First-principles data

* Au4C3 (R-3m): DFT (PBEsol) enthalpy of formation 1.63 eV per atom
* HfSnO4 (Pmma), -4.5% biaxial strain in the (100) plane: r2SCAN+D3(BJ)-ATM direction-averaged hole mass m$_{h}$ (harmonic mean) 3.478 m_e, elastic strain energy 62.99 meV per atom, average of the two in-plane principal stresses (tension taken as positive) -11.62 GPa
* ordered Cd$_{0.5}$Zn$_{0.5}$O (Cm): DFT (PBE) unit-cell parameter a 12.64 angstrom, b lattice parameter 3.444 angstrom, lattice constant c 8.289 angstrom, density 5.972 g cm⁻³, average nearest-neighbor distance 2.071 angstrom, β angle of the conventional unit cell 104.2 °
* tantalum diarsenide (TaAs$_{2}$) (I4/mmm): PBE+D3(BJ) D(E) averaged from about 0.2 eV below to about 0.2 eV above E$_{F}$ 0.433 states/eV per atom, Fermi-surface average of v$_{F}$ 9.060 10⁵ m/s
* ordered Ge$_{1.5}$Si$_{1.5}$N$_{4}$ (Pm), uniaxial [100] strain of +1%, laterally clamped: DFT (PBE) elastic strain energy 1.120 meV per atom, stress along the uniaxial loading direction (positive for tension) 3.297 GPa
* NaAlSi (P4/nmm): DFT (PBEsol) D(E) averaged from about 0.2 eV below to about 0.2 eV above E$_{F}$ 0.157 states/eV per atom
* PdCoOTe (R3m): DFT (PBE) calculated band gap 0.00 eV
* Pb$_{3}$ZrTi$_{2}$O$_{9}$ (Cmmm): revPBE enthalpy of formation -2.28 eV per atom
* SnSSe, nanosheet, isotropic in-plane strain of +3%: GLLB-SC calculated lowest direct band-gap energy E$_{dir}$ 2.025 eV
* ordered W$_{0.5}$Mo$_{0.5}$S$_{0.25}$Se$_{1.75}$ (Cm), (100) in-plane biaxial strain of +1.5%: GFN1-xTB (tight binding) direction-averaged hole mass m$_{h}$ (harmonic mean) 0.609 m_e, elastic strain energy 4.698 meV per atom, average of the two in-plane principal stresses (tension taken as positive) 2.575 GPa
* Pt$_{6}$InP (P4/mmm): PET-MAD-S 1.6 (machine-learned potential) mean atomic volume 15.4 Å³/atom
* LiSr$_{4}$Mg (I422), (100) in-plane biaxial strain of +1.5%: DFT (PBEsol) mean atomic volume 43.1 Å³/atom